{"formula": "low-density non-crystalline InGaZnO4 (mass density 5.24 g/cm³)", "case": "hydroxyl's H at interstitial H (charge -1; with two electrons trapped on metals)", "xc": "HSE06 on r2SCAN geometries", "remark": "such values missed their lab check, which had only other elements; a learned potential made the glass; some sites may ionize in a larger cell; some sites aren't minima in HSE06; most sites include a lasting rearrangement of the glass; most sites are probably less stable than at charge +1", "size of the quadrupole coupling C_Q of ²H (mean over the 3 sites where its O is bonded to 3 In) [MHz]": 0.258, "²H C_Q magnitude (mean of the 6 sites on O bonded to 1 In and 1 Ga) [MHz]": 0.241, "²H C_Q magnitude (mean of the 6 sites on O bonded to 1 In and 1 Zn) [MHz]": 0.288, "²H C_Q magnitude (mean of the 3 sites on O bonded to 1 In and 2 Zn) [MHz]": 0.269}
{"formula": "amorphous In-Ga-Zn-O (In:Ga:Zn = 2:1:3)", "case": "H on metal at interstitial H (charge -1)", "xc": "LAK on r2SCAN geometries", "remark": "such values missed their lab check, which had only other elements; a learned potential made the glass; some sites aren't minima in HSE06; some sites include a lasting rearrangement of the glass; most sites probably have a lower form", "mean abs(C_Q) for ²H over 8 sites [MHz]": 0.067, "lower end of the range of ²H C_Q magnitudes at 8 sites [MHz]": 0.045, "²H C_Q magnitude (max. of 8 sites) [MHz]": 0.095, "SD (1σ) of abs(C_Q) for ²H over 8 sites [MHz]": 0.017}
{"formula": "amorphous In-Ga-Zn-O (In:Ga:Zn = 1:1:4)", "case": "hydroxyl's H at interstitial H (charge +1)", "xc": "HSE06 on r2SCAN geometries", "remark": "such values missed their lab check, which had only other elements; a learned potential made the glass; some sites include a lasting rearrangement of the glass", "size of the quadrupole coupling C_Q of ²H (mean over the 3 sites where its O is bonded to 3 Zn) [MHz]": 0.220}
{"formula": "amorphous In-Ga-Zn-O (In:Ga:Zn = 5:1:3)", "case": "H on metal at an O vacancy holding two H (charge 0)", "xc": "r²SCAN", "remark": "such values missed their lab check, which had only other elements; a learned potential made the glass; some sites include a lasting rearrangement of the glass", "mean abs(C_Q) for ²H over 8 sites [MHz]": 0.051, "lower end of the range of ²H C_Q magnitudes at 8 sites [MHz]": 0.034, "²H C_Q magnitude (max. of 8 sites) [MHz]": 0.060, "SD (1σ) of abs(C_Q) for ²H over 8 sites [MHz]": 0.009}
{"formula": "amorphous In-Ga-Zn-O (In:Ga:Zn = 2:1:1)", "case": "H on metal at an O vacancy holding one H (charge +1)", "xc": "HSE06 on r2SCAN geometries", "remark": "such values missed their lab check, which had only other elements; a learned potential made the glass; some sites include a lasting rearrangement of the glass", "mean abs(C_Q) for ²H over 20 sites [MHz]": 0.053, "lower end of the range of ²H C_Q magnitudes at 20 sites [MHz]": 0.022, "²H C_Q magnitude (max. of 20 sites) [MHz]": 0.087, "SD (1σ) of abs(C_Q) for ²H over 20 sites [MHz]": 0.018, "size of the quadrupole coupling C_Q of ²H (mean over the 3 sites where it's bonded to 1 Ga and 1 Zn) [MHz]": 0.069, "size of the quadrupole coupling C_Q of ²H (mean over the 3 sites where it's bonded to 2 In) [MHz]": 0.046}
{"formula": "amorphous In-Ga-Zn-O (In:Ga:Zn = 2:2:1)", "case": "H on metal at interstitial H (charge -1)", "xc": "HSE06 on r2SCAN geometries", "remark": "such values missed their lab check, which had only other elements; a learned potential made the glass; some sites aren't minima in HSE06; some sites include a lasting rearrangement of the glass; most sites probably have a lower form", "size of the quadrupole coupling C_Q of ²H (mean over the 4 sites where it's bonded to 1 In) [MHz]": 0.058, "size of the quadrupole coupling C_Q of ²H (mean over the 8 sites where it's bonded to 2 In) [MHz]": 0.057, "size of the quadrupole coupling C_Q of ²H (mean over the 4 sites where it's bonded to 1 In and 1 Ga) [MHz]": 0.058, "size of the quadrupole coupling C_Q of ²H (mean over the 5 sites where it's bonded to 1 In and 1 Zn) [MHz]": 0.061}
{"formula": "amorphous In-Ga oxide (In:Ga = 2:1)", "case": "H on metal at interstitial H (charge -1)", "xc": "LAK on r2SCAN geometries", "remark": "such values missed their lab check, which had only other elements; a learned potential made the glass; some sites include a lasting rearrangement of the glass; most sites probably have a lower form", "mean abs(C_Q) for ²H over 8 sites [MHz]": 0.056, "lower end of the range of ²H C_Q magnitudes at 8 sites [MHz]": 0.036, "²H C_Q magnitude (max. of 8 sites) [MHz]": 0.083, "SD (1σ) of abs(C_Q) for ²H over 8 sites [MHz]": 0.017}
{"formula": "In-Zn-O in the amorphous phase (In:Zn at. ratio 2:1)", "case": "hydroxyl's H at interstitial H (charge -1; with two electrons trapped on metals)", "xc": "HSE06 on r2SCAN geometries", "remark": "such values missed their lab check, which had only other elements; a learned potential made the glass; most sites may ionize in a larger cell; some sites aren't minima in HSE06; most sites include a lasting rearrangement of the glass; most sites are probably less stable than at charge +1", "mean abs(C_Q) for ²H over 8 sites [MHz]": 0.245, "lower end of the range of ²H C_Q magnitudes at 8 sites [MHz]": 0.197, "²H C_Q magnitude (max. of 8 sites) [MHz]": 0.294, "SD (1σ) of abs(C_Q) for ²H over 8 sites [MHz]": 0.032}
{"formula": "amorphous In-Ga-Zn-O (In:Ga:Zn = 1:4:1)", "case": "hydroxyl's H at interstitial H (charge -1; with two electrons trapped on metals)", "xc": "HSE06 on r2SCAN geometries", "remark": "such values missed their lab check, which had only other elements; a learned potential made the glass; some sites may ionize in a larger cell; some sites include a lasting rearrangement of the glass; most sites are probably less stable than at charge +1", "mean abs(C_Q) for ²H over 8 sites [MHz]": 0.233, "lower end of the range of ²H C_Q magnitudes at 8 sites [MHz]": 0.200, "²H C_Q magnitude (max. of 8 sites) [MHz]": 0.298, "SD (1σ) of abs(C_Q) for ²H over 8 sites [MHz]": 0.040}
{"formula": "amorphous In-Ga-Zn-O (In:Ga:Zn = 3:1:1)", "case": "H on metal at interstitial H (charge -1)", "xc": "r²SCAN", "remark": "such values missed their lab check, which had only other elements; a learned potential made the glass; most sites include a lasting rearrangement of the glass; most sites probably have a lower form", "mean abs(C_Q) for ²H over 16 sites [MHz]": 0.054, "lower end of the range of ²H C_Q magnitudes at 16 sites [MHz]": 0.033, "²H C_Q magnitude (max. of 16 sites) [MHz]": 0.103, "SD (1σ) of abs(C_Q) for ²H over 16 sites [MHz]": 0.019, "size of the quadrupole coupling C_Q of ²H (mean over the 7 sites where it's bonded to 2 In) [MHz]": 0.046, "size of the quadrupole coupling C_Q of ²H (mean over the 3 sites where it's bonded to 1 In and 1 Ga) [MHz]": 0.073}
{"formula": "amorphous In-Zn oxide (In:Zn = 1:3)", "case": "hydroxyl's H at interstitial H (charge +1)", "xc": "LAK on r2SCAN geometries", "remark": "such values missed their lab check, which had only other elements; a learned potential made the glass; some sites include a lasting rearrangement of the glass", "mean abs(C_Q) for ²H over 15 sites [MHz]": 0.217, "lower end of the range of ²H C_Q magnitudes at 15 sites [MHz]": 0.130, "²H C_Q magnitude (max. of 15 sites) [MHz]": 0.296, "SD (1σ) of abs(C_Q) for ²H over 15 sites [MHz]": 0.052, "²H C_Q magnitude (mean of the 3 sites on O bonded to 1 In and 2 Zn) [MHz]": 0.252, "size of the quadrupole coupling C_Q of ²H (mean over the 9 sites where its O is bonded to 3 Zn) [MHz]": 0.212}